Task: estimate the SevenNet-0 (machine-learned potential) result for Ag₃AuIn₅Sn₃ (Cm).
Answer: lowest ω_opt(Γ) (< 0 if imaginary) 23.15 cm⁻¹

Task: estimate the GW (G0W0 from PBEsol) result for Sr₂GeF₈ (C2/m).
Answer: calculated minimum vertical band gap 9.468 eV

Task: estimate the DFT (r2SCAN) result for Sr₃Cd₂Sn₂ (Immm).
Answer: density of states within about 0.2 eV of the Fermi energy 0.454 states/eV per atom

Q: What does hybrid DFT (HSE06) give for GdAg2In (P4/mmm) (P4/mmm order with 33% unlike pairs)?
A: The density of states within about 0.4 eV of the Fermi energy is 0.388 states/eV per atom, the DOS spin polarization near EF is 12.61 % and the largest local spin magnetic moment μ_spin is 7.145 Bohr magnetons.